1. MnP-type PtGe (Pnma, No. 62): DFT (r2SCAN) net magnetic moment 0.0 μB/atom
2. tetragonal Ag₂Hg₅GeS₈ (I4̄m2, No. 119): r2SCAN+rVV10 density 6.58 g/cm³, energy above competing phases 76 meV/atom, cohesive energy 2.61 eV/atom
3. monoclinic (B₃P₄H₁₆)(BF₄) (Cm, No. 8), gap: HSE06, wavelength: 589, thickness: 500: r2SCAN+rVV10 with independent particles and HSE06's gap spread of the onset of absorption between polarisations 0.14 eV, absorption coefficient at 589 nm 0.00 per μm, limiting solar efficiency of a film 500 nm thick 0.0 %, electronic permittivity by independent particles 2.78, Abbe number 41.5
4. Ag2AuPSe4 (Pmn21), (010) surface: DFT (r2SCAN) ionization energy 5.0 eV
5. hexagonal RbPrCdS₃ (P6₃mc, No. 186): DFT (r2SCAN) volume 29 Å³/atom
6. orthorhombic LaFeC₂(111) (Amm2, No. 38): DFT (r2SCAN) surface energy 1.2 J/m2
7. Ag3PSe4 (P-43m), no spin: r2SCAN+rVV10 density 5.61 g/cm³, cohesive energy 3.05 eV/atom, states at Fermi level 0.108 per eV per atom
8. monoclinic Ba₂Zn₂BrF₇(111) (P2₁/m, No. 11): DFT (r2SCAN) surface energy 0.5 J/m2
9. InTaCl3 (R-3): DFT (r2SCAN) bulk modulus 18 GPa
10. Ag2ZnSiTe4 (I-4), temperature: 300: derived from AMSET without the carriers' screening of phonons (r2SCAN's bands fitted to HSE06's, with spin-orbit coupling), and from the phonons' Boltzmann equation (r2SCAN) peak figure of merit with holes at 600 K for the lattice scaled from 300 K 0.9
11. monoclinic In₂P₁₂N₂₁ (C2/m, No. 12), temperature: 300: DFT (r2SCAN) share of the heat-carrying phonons' scattering that is by four-phonon collisions at 300 K by the Boltzmann equation in r2SCAN 6.4 %, free path beyond which half of the heat is carried at 300 K by the Boltzmann equation in r2SCAN 18.7 nm
12. tetragonal MgFeScO₄ (P4₁22, No. 91), gap: HSE06, wavelength: 193, thickness: 500: r2SCAN+U with independent particles and HSE06's gap, at long wavelengths long-wave refractive index by independent particles 1.96, long-wave birefringence by independent particles 0.007